Compound & Space group & Case & Functional & Remark & Result \\
\hline
gaseous [Sr(OtBu)2]2 & - & - & PBE0-D3(BJ) & - & smallest Sr-O interatomic distance, central atom to ligand 2.187 Å; max. Sr-O bond length (central atom to ligand) 2.521 Å; partial charge on the central Sr from IAO population analysis 1.83 e; q_Bader(Sr), central atom 1.64 e; distance between the two central atoms 3.242 Å \\
SrTiO3 & Pm-3m & cubic perovskite structure, in tension along [111], other stresses relaxed & DFT (r2SCAN) & in r2SCAN the structure is unstable, or nearly so, even before it's strained; run without spin, though a magnetic state lies lower at the highest stress & smallest strontium–oxygen separation at maximum stress between atoms that were neighbours at zero strain 2.62 Å; longest Sr-O distance at maximum stress among pairs that are neighbours in the undeformed lattice 3.60 Å; smallest titanium–oxygen separation at maximum stress between atoms that were neighbours at zero strain 2.23 Å; longest Ti-O distance at maximum stress among pairs that are neighbours in the undeformed lattice 2.23 Å \\